| Formula | Case | Functional | Remark | Transition-state energy relative to that on the clean surface, both referenced to the gas phase [eV] |
|---|---|---|---|---|
| the reaction Ru(chd)(CO)3* → Ru(CO)3* + chd* on Ru(10-15) precovered with 5.9 CO per nm² | 1.69 nm² cell, chd: 1,3-cyclohexadiene | rev-vdW-DF2 | this method missed its lab check on clean surfaces' barriers; the barrier may be far too high, as the path may not begin at the reactant's lowest pose; the clean surface was searched harder than the layer; it binds differently on the clean surface; DFT didn't follow the whole path; the clean surface's value is doubtful | 0.65 |
| ALD surface step MoO2Cl2* + Al* → MoO2Cl* + AlCl* on Mo(321) with 5.4 nm⁻² of preadsorbed Al | 1.11 nm² surface supercell | r²SCAN+rVV10//rev-vdW-DF2 | the same calculation in rev-vdW-DF2 missed its lab check on clean surfaces' barriers | 1.74 |
| reaction Ir(EtCp)(cod)* → Ir(cyclo[CCH2CH2CHCHCH2CH2CH])(EtCp)* + H* on Ir(211) precovered with 7.7 O per nm² | 1.82 nm² cell, cod: 1,5-cyclooctadiene | RPBE//rev-vdW-DF2 | the barrier may be too high, as the path starts above the reactants' lowest state; the clean surface was searched harder than the layer; it binds differently on the clean surface | 3.10 |
| reaction Rh(MeCp)(chd)* → Rh(MeCp)* + chd* on Rh(111) precovered with 7.6 O per nm² | 1.57 nm² cell, chd: 1,3-cyclohexadiene | optB88-vdW//rev-vdW-DF2 | the same calculation in rev-vdW-DF2 missed its lab check on clean surfaces' barriers; the layer has a lower arrangement that the search missed; the search may have missed a lower arrangement of the layer; DFT didn't follow the whole path; it binds differently on the clean surface; the clean surface's value is doubtful | -0.34 |
| Si3H8_ads + Cl_ads → SiH3SiH2SiH2_ads + HCl_ads on the Si-terminated tetragonal WSi2(112) surface pre-covered by 8.0 chlorine atoms per square nanometre | 1.24 nm² surface supercell | optB88-vdW//rev-vdW-DF2 | the same calculation in rev-vdW-DF2 missed its lab check on clean surfaces' barriers; the layer has a lower arrangement that the search missed; the barrier may be too high, as the path starts above the reactants' lowest state; the surface itself rearranges; the layer rearranges into a higher form than its reference, and a lower one may exist; may include a further rebuilding of the surface | 1.43 |
| the reaction Al(N(CH3)2)3* → Al(N(CH3)2)2* + N(CH3)2* on Al-terminated θ-CuAl2(001) precovered with 2.2 hfac per nm² | 1.83 nm² cell, hfac: hexafluoroacetylacetonate | optB88-vdW//rev-vdW-DF2 | the same calculation in rev-vdW-DF2 missed its lab check on clean surfaces' barriers; the layer has a lower arrangement that the search missed; the surface itself rearranges; the layer rearranges into a higher form than its reference, and a lower one may exist; the search may have missed a lower arrangement of the layer; it binds differently on the clean surface | 1.91 |